Computed values

Formula; Case; Functional; Remark; Result
amorphous As45S55; -; r²SCAN+rVV10; a learned potential made the glass; "electronic dielectric constant 6.45; static dielectric constant 10.1"
amorphous Ta40Si35Y25 oxynitride with 29% N; -; r²SCAN; a learned potential made the glass; formation energy -2.545 eV/atom
amorphous SiAlZrON (22.8 at.% Si, 9.4 at.% Al, 7.1 at.% Zr, 34.6 at.% O and 26.1 at.% N); -; r²SCAN with HSE06's shift; a learned potential made the glass; "calculated Tauc gap 3.960 eV; refractive index at 633 nm 1.926"
amorphous boron silicon sodium oxide (Si/(B+Si+Na) = 0.34, Na/(B+Si+Na) = 0.22); -; r²SCAN+rVV10; a learned potential made the glass; "harmonic heat capacity (500 K) 1.10 J/(g K); harmonic heat capacity (600 K) 1.18 J/(g K)"
amorphous Si55Y36Ca9 oxynitride with 53% N; -; r²SCAN+rVV10; a learned potential made the glass; "mean Born charge (Ca) 2.46 e; mean Born charge (N) -2.52 e; mean Born charge (O) -2.18 e; mean Born charge (Si) 3.08 e; mean Born charge (Y) 3.62 e"
amorphous hafnium aluminum niobium zirconium oxide (Al/(Hf+Al+Nb+Zr) = 0.19, Nb/(Hf+Al+Nb+Zr) = 0.17, Zr/(Hf+Al+Nb+Zr) = 0.11); -; r²SCAN+rVV10; "a learned potential made the glass; this method failed its lab check; its conductivities tend to be low"; "Allen-Feldman thermal conductivity (100 K) 0.395 W/(m K); Allen-Feldman thermal conductivity (150 K) 0.562 W/(m K); Allen-Feldman thermal conductivity (200 K) 0.691 W/(m K); Allen-Feldman thermal conductivity (250 K) 0.786 W/(m K); Allen-Feldman thermal conductivity (400 K) 0.946 W/(m K); Allen-Feldman thermal conductivity (500 K) 0.997 W/(m K)"
amorphous Al60Mg33Si7 oxide; -; r²SCAN+rVV10; "a learned potential made the glass; this method failed its lab check; its conductivities tend to be low"; "Allen-Feldman thermal conductivity at 300 K 1.43 W/(m K); thermal diffusivity at 300 K 0.576 mm²/s"
amorphous As–Te–Se–S (5 at.% As, 78 at.% Te, 6 at.% Se and 11 at.% S); -; r²SCAN+rVV10; a learned potential made the glass; "harmonic heat capacity (500 K) 0.221 J/(g K); harmonic heat capacity (600 K) 0.222 J/(g K)"
amorphous AlMgO (atomic ratio Al:Mg:O = 28.6:14.3:57.1); C interstitial (Cᵢ); HSE06; "this method missed its lab check; a learned potential made the glass; only 2 of 6 sites gave a value"; "standard deviation over sites of the vertical level above valence band (charge +2 to +3) 0.12 eV; standard deviation over sites of the vertical level above valence band (charge +2 to +1) 0.16 eV"
amorphous SiBAlON (28.7 at.% Si, 4.4 at.% B, 3.7 at.% Al, 50.6 at.% O and 12.6 at.% N); -; r²SCAN+rVV10; a learned potential made the glass; "harmonic heat capacity (100 K) 0.243 J/(g K); harmonic heat capacity (150 K) 0.397 J/(g K); harmonic heat capacity (200 K) 0.531 J/(g K); harmonic heat capacity (250 K) 0.645 J/(g K); harmonic heat capacity (300 K) 0.743 J/(g K); harmonic heat capacity (400 K) 0.891 J/(g K)"
amorphous Ca60Al40; -; r²SCAN; a learned potential made the glass; "harmonic heat capacity (100 K) 0.479 J/(g K); harmonic heat capacity (150 K) 0.587 J/(g K); harmonic heat capacity (200 K) 0.637 J/(g K); harmonic heat capacity (250 K) 0.663 J/(g K); harmonic heat capacity (300 K) 0.678 J/(g K); harmonic heat capacity (400 K) 0.694 J/(g K)"
amorphous Ge–Sb–Te (32 at.% Ge, 33 at.% Sb and 35 at.% Te); -; r²SCAN+rVV10; a learned potential made the glass; density 5.73 g/cm³